{"compound": "CrTa8", "space_group": "I4/mmm", "system": "(110) surface plane, film 6.9 angstroms in thickness", "method": "r²SCAN", "work function [eV]": 4.89}